DFT results

Y2RhPd (I4/mmm) by r²SCAN+D3(BJ) -> calculated band-gap energy 0.00 eV
VRu2Ga (Fm-3m), (110) surface, 8.4 Å film by GGA-PBEsol -> calculated band-gap energy 0.00 eV
Rh₂SrB₂ (Fddd), (010) face, 7.0-Å-thick slab by HSE06 hybrid DFT -> calculated band-gap energy 0.00 eV
AlAg₂Ba, (112̄0) slab, ≈11-Å-thick layer with the outermost Ag substituted by Li, indices in the ordered crystal's lattice basis by BLYP -> calculated band-gap energy 0.00 eV
Sn₃Cu₂Au (P3̄m1), (101̄0) face, 10.9-Å-thick slab by HSE12s -> calculated band-gap energy 0.00 eV
PtIr₂Fe (I4̄m2), (100) face, 5.7-Å-thick slab by HSE06 hybrid DFT -> calculated band-gap energy 0.00 eV
Ti6PtGe2 (P-62m), (10-10) surface, 6.2 Å film by r2SCAN meta-GGA -> calculated band-gap energy 0.00 eV
TaHfTiSe₆ (Cm), ultrathin sheet, 1 ML by HSE06+D3(BJ) -> calculated band-gap energy 0.00 eV